First-principles data

Formula & Space group & System & Method & Remark & Result \\
\hline
Mg$_6$CuGa$_2$ & P-62m & - & HSE & - & mean density of states in a window of roughly ±0.4 eV centred on E$_F$ 0.312 states/eV per atom \\
Ru$_2$RhAl$_3$ & P4/mmm & neutral missing Al atom (V$_{\mathrm{Al}}$) (next to 8 Ru), calculated in a cell of 24 atoms & MS-B86bl & - & mean density of states in a window of roughly ±0.4 eV centred on E$_F$ 0.743 states/eV per atom \\
Ba$_2$TiNbO$_6$ & Fm-3m & neutral Ti self-interstitial (Ti$_{\mathrm{i}}$), calculated in a cell of 40 atoms & HSE & - & mean density of states in a window of roughly ±0.4 eV centred on E$_F$ 0.154 states/eV per atom \\
HfCo2 & Fd-3m & - & r²SCAN & - & mean density of states in a window of roughly ±0.4 eV centred on E$_F$ 1.224 states/eV per atom \\
NbNi$_2$Zn$_3$ & P4/mmm & Pt atom occupying a Ni lattice site (Pt$_{\mathrm{Ni}}$), 1 out of 8 & GGA-PBEsol & - & mean density of states in a window of roughly ±0.4 eV centred on E$_F$ 0.522 states/eV per atom \\
Y$_4$Zn$_3$Al & R-3m & Mg atom occupying a Zn lattice site (Mg$_{\mathrm{Zn}}$) (site 2 of 2), Mg doping level: 8.33% & GGA-PBEsol & - & mean density of states in a window of roughly ±0.4 eV centred on E$_F$ 0.815 states/eV per atom \\
Sc$_3$Cu$_7$Zn$_2$ & R-3m & Ag atom occupying a Cu lattice site (Ag$_{\mathrm{Cu}}$) (7-fold site), Ag doping level: 14.3% & LDA & - & mean density of states in a window of roughly ±0.4 eV centred on E$_F$ 0.720 states/eV per atom \\
EuCoRuSi2 & I-4m2 & - & PBEsol+SOC & - & mean density of states in a window of roughly ±0.4 eV centred on E$_F$ 1.442 states/eV per atom; largest atomic spin magnetic moment 6.354 μB; largest absolute orbital contribution to an atom's magnetic moment 0.516 μB \\
Nb$_2$GaC MAX phase & P6$_3$/mmc & Fe atom occupying a Ga lattice site (Fe$_{\mathrm{Ga}}$), Fe doping level: 25% & HSE & - & mean density of states in a window of roughly ±0.4 eV centred on E$_F$ 0.331 states/eV per atom; spin polarization near the Fermi level 1.55 %; net spin magnetisation per cell 2.052 μB; largest atomic spin magnetic moment 3.083 μB \\
LaScP & I4/mmm & Zr atom occupying a Sc lattice site (Zr$_{\mathrm{Sc}}$), Zr doping level: 25% & r²SCAN & - & mean density of states in a window of roughly ±0.4 eV centred on E$_F$ 1.098 states/eV per atom \\
ordered ScP$_{0.5}$As$_{0.5}$ & R-3m & - & r2SCAN+D3(BJ) & - & mean density of states in a window of roughly ±0.4 eV centred on E$_F$ 0.117 states/eV per atom \\
Co2Al5 & P63/mmc & Cd substituting for Al (next to 10 Al and 3 Co), 1 in 20 & r²SCAN & - & mean density of states in a window of roughly ±0.4 eV centred on E$_F$ 0.346 states/eV per atom \\
La$_2$Sb & P4/nmm & - & HSE & - & mean density of states in a window of roughly ±0.4 eV centred on E$_F$ 0.820 states/eV per atom \\
LaNi$_2$Pt$_2$Ga$_6$ & Amm2 & - & OFR2 & - & mean density of states in a window of roughly ±0.4 eV centred on E$_F$ 0.379 states/eV per atom \\
PtAu$_2$Cu$_4$ & I4/mmm & Al atom occupying a Pt lattice site (Al$_{\mathrm{Pt}}$), 1 out of 4 & HSE & - & mean density of states in a window of roughly ±0.4 eV centred on E$_F$ 0.240 states/eV per atom \\
FeIr$_4$Al$_3$ & P4/mmm & neutral missing Fe atom (V$_{\mathrm{Fe}}$), calculated in a cell of 32 atoms & vdW-DF-cx & - & mean density of states in a window of roughly ±0.4 eV centred on E$_F$ 0.319 states/eV per atom; spin polarization near the Fermi level -18.18 %; net spin magnetisation per cell 12.54 μB; largest atomic spin magnetic moment 3.125 μB \\
MgScCo4B4 & P4/mmm & Zn substituting for Mg, 1 in 4 & GGA-PBEsol & - & mean density of states in a window of roughly ±0.4 eV centred on E$_F$ 0.414 states/eV per atom \\
ordered RhAs$_{0.5}$Sb$_{0.5}$ & P2$_1$/c & Bi atom occupying an As lattice site (Bi$_{\mathrm{As}}$), Bi doping level: 12.5% & mBEEF & - & mean density of states in a window of roughly ±0.4 eV centred on E$_F$ 0.444 states/eV per atom \\
GeSi$_3$C$_3$Sn & Pm & Sb atom occupying a Sn lattice site (Sb$_{\mathrm{Sn}}$), 1 out of 4 & GGA-PBEsol & - & mean density of states in a window of roughly ±0.4 eV centred on E$_F$ 0.120 states/eV per atom \\
Co$_2$Pt$_6$Ni$_4$Al$_{11}$Cd & Cm & - & r2SCAN+rVV10 & not the ground state & mean density of states in a window of roughly ±0.4 eV centred on E$_F$ 0.326 states/eV per atom; spin polarization near the Fermi level -6.92 %; largest atomic spin magnetic moment 1.535 μB \\
Ni3B & P1 & Cu substituting for Ni (next to 3 B and 10 Ni), 1 in 24 & r²SCAN & - & mean density of states in a window of roughly ±0.4 eV centred on E$_F$ 0.792 states/eV per atom \\
Nb$_2$MoSe$_4$Te$_2$ & P3m1 & - & optB88-vdW & - & mean density of states in a window of roughly ±0.4 eV centred on E$_F$ 0.695 states/eV per atom \\
LaYPdCu & F-43m & Ag atom occupying a Cu lattice site (Ag$_{\mathrm{Cu}}$), 1 out of 8 & optPBE-vdW & - & mean density of states in a window of roughly ±0.4 eV centred on E$_F$ 0.807 states/eV per atom \\
Ag$_9$In$_2$Bi & P4/mmm & neutral In self-interstitial (In$_{\mathrm{i}}$), calculated in a cell of 24 atoms & HSE & - & mean density of states in a window of roughly ±0.4 eV centred on E$_F$ 0.233 states/eV per atom \\
ScIrCoB$_2$ & I-4m2 & neutral missing Co atom (V$_{\mathrm{Co}}$), calculated in a cell of 25 atoms & AM05 & - & mean density of states in a window of roughly ±0.4 eV centred on E$_F$ 0.459 states/eV per atom \\
Pd$_5$Pt$_3$Zn$_3$ & Cm & - & GGA-PBEsol & - & mean density of states in a window of roughly ±0.4 eV centred on E$_F$ 0.838 states/eV per atom; energy relative to the composition-weighted average of Pd$_8$Zn$_3$ and Pt$_8$Zn$_3$ in their C2/m forms -2.699 meV/atom \\
Sc2Rh4Cu2B & I4/mmm & Al substituting for B, 1 in 4 & HSE & - & mean density of states in a window of roughly ±0.4 eV centred on E$_F$ 0.198 states/eV per atom \\
Ti$_8$CN$_4$ & P-4m2 & Nb atom occupying a Ti lattice site (Nb$_{\mathrm{Ti}}$) (site 4 of 4), 1 out of 16 & SCAN+rVV10 & - & mean density of states in a window of roughly ±0.4 eV centred on E$_F$ 0.522 states/eV per atom \\
Zr$_2$CuP & Amm2 & neutral missing P atom (V$_{\mathrm{P}}$), calculated in a cell of 28 atoms & r²SCAN & - & mean density of states in a window of roughly ±0.4 eV centred on E$_F$ 0.702 states/eV per atom \\
A15 Mo$_3$Si & Pm-3n & Sr atom occupying a Mo lattice site (Sr$_{\mathrm{Mo}}$), 1 out of 24 & LDA & - & mean density of states in a window of roughly ±0.4 eV centred on E$_F$ 0.518 states/eV per atom \\
Sr2Au3CuGa4 & C222 & Hg substituting for Ga (site 1 of 3), 1 in 12 & optB88-vdW & - & mean density of states in a window of roughly ±0.4 eV centred on E$_F$ 0.441 states/eV per atom \\
niggliite (PtSn) & - & - & HSE & - & mean density of states in a window of roughly ±0.4 eV centred on E$_F$ 0.317 states/eV per atom \\